rhombohedral AuAg<sub>4</sub> [R-3m] / PET-OMAD-S (machine-learned potential) / volume: 16.7 Å³ per atom